Hf<sub>2</sub>ZrS<sub>6</sub> in R-3, (0001)-plane biaxial strain: +1%
functional: vdW-DF-cx
energy relative to the unstrained cell: 2.307 meV/atom
mean in-plane stress, positive in tension: 1.678 GPa

NdFeSi in P4/nmm, (001)-plane biaxial strain: -4.5%
functional: MACE-MPA-0 (machine-learned potential)
energy relative to the unstrained cell: 35.49 meV/atom
mean in-plane stress, positive in tension: -6.181 GPa

MgS (magnesium monosulfide) in P6<sub>3</sub>mc, -1.5% uniaxial strain parallel to [1-100]
functional: PBEsol+D3
energy relative to the unstrained cell: 0.795 meV/atom
uniaxial stress, positive in tension: -0.704 GPa

Hf<sub>3</sub>TiSe<sub>8</sub>, 2D sheet, uniaxial ΔL/L<sub>0</sub> = -0.5% along the in-plane direction orthogonal to a shortest lattice vector
functional: PBE
energy relative to the unstrained cell: 0.211 meV/atom
uniaxial stress, positive in tension: -0.322 N/m

BeZnSTe in Cm, (001)-plane biaxial strain: -0.8%
functional: PBEsol
energy relative to the unstrained cell: 1.122 meV/atom
mean in-plane stress, positive in tension: -0.950 GPa

B3 zinc monoxide, (111)-plane biaxial strain: -2%
functional: Tersoff (force field)
energy relative to the unstrained cell: 6.710 meV/atom
mean in-plane stress, positive in tension: -4.639 GPa

Ga3AlAs4 in R3m, -1% uniaxial strain along [1-100]
functional: PBEsol
energy relative to the unstrained cell: 0.789 meV/atom
uniaxial stress, positive in tension: -1.112 GPa

Cu<sub>2</sub>NiSn in Amm2, (001)-plane biaxial strain: +2%
functional: PET-OMat-S (machine-learned potential)
energy relative to the unstrained cell: 5.942 meV/atom
mean in-plane stress, positive in tension: 3.279 GPa